Within r²SCAN+rVV10, a slab model of the monoclinic ZrO2 (001) surface (P21/c, free-standing, 7 cation layers) (clean surface) (remark: not checked against measurements) is found to have a mean cation Bader charge QB in cation layer 1 from the surface, averaged over the upper and lower faces of 2.60 e, a mean cation Bader charge QB in cation layer 2 from the surface, averaged over the upper and lower faces of 2.67 e, a mean cation Bader charge QB in cation layer 3 from the surface, averaged over the upper and lower faces of 2.67 e and a mean cation Bader charge QB in cation layer 4 from the surface, averaged over the upper and lower faces of 2.67 e.

Within r²SCAN+rVV10, a slab model of the monoclinic HfO2 (-111) surface (P21/c, free-standing, 5 cation layers) (NH substituted for O on both faces, 4 per face per 44 Å² cell) (remark: not checked against measurements) is found to have a mean cation Bader charge QB in cation layer 1 from the surface, averaged over the upper and lower faces of 2.54 e, a mean cation Bader charge QB in cation layer 2 from the surface, averaged over the upper and lower faces of 2.65 e and a mean cation Bader charge QB in cation layer 3 from the surface, averaged over the upper and lower faces of 2.65 e.

a slab model of the monoclinic Hf0.5Zr0.5O2 (-111) surface (P21/c, free-standing, 5 cation layers) (Hf/Zr alternating plane by plane, 1×2 in-plane cell, unpassivated) was studied in r²SCAN+rVV10 (remark: not checked against measurements), where its mean cation Bader charge QB in cation layer 1 from the surface, averaged over the upper and lower faces equals 2.63 e, its mean cation Bader charge QB in cation layer 2 from the surface, averaged over the upper and lower faces equals 2.67 e and its mean cation Bader charge QB in cation layer 3 from the surface, averaged over the upper and lower faces equals 2.67 e.